Simulation summary

Crystal, System, Method, Remark, q_Bader(molecule) [e], Maximum intramolecular bond length d_max [Å], max. glass-atom displacement [Å], E_strain (glass) [eV]
non-crystalline SiO₂ of normal mass density from a bond-switching simulation, "one NH3 molecule, site of lowest insertion energy in one supercell, nearest atom of the unperturbed glass 2.28 Å from its center, tightest contact N–Si 2.01 Å, thermal motion neglected", r2SCAN+rVV10, the glass is a bond-switching model, 0.06, 1.023, 0.33, 1.15